{"formula": "Ba2US6", "sg": "P42/nmc", "xc": "DFT-r2SCAN", "remark": "the magnetic order is undecided", "magnetic moment [μB per atom]": 0.22}
{"formula": "Mg2Ga2SeS4", "sg": "P-3m1", "case": "In on Mg's site", "xc": "a hydrogen-like model (on r²SCAN+rVV10's band mass)", "remark": "a hydrogen-like estimate", "defect's donor level by HSE06, below the conduction-band bottom [eV]": 0.03, "defect's deepest level by HSE06, from the nearer band edge [eV]": 0.03}
{"formula": "Al3CoHf2(10-10) slab", "sg": "P63/mmc", "xc": "DFT-r2SCAN", "surface energy [J/m²]": 1.96}
{"formula": "monazite-type BiPO4(011) slab", "xc": "HSE06, as a correction to r²SCAN+rVV10", "remark": "about 0.4 eV more on a face of like energy", "ionisation energy by HSE06 [eV]": 8.56, "electron affinity by HSE06 at the most stable face [eV]": 3.22}